marcasite FeTe2 (Pnnm), (001) surface, 9.6 Å film; SevenNet-0 (machine-learned potential); γ_surf 0.86 J/m2
In4PAsSb2 (R3m), P_As^0, 32-atom supercell, elemental reference states; LDA (remark: doubtful: it includes the strain energy of another functional's geometry); ΔE_f 0.22 eV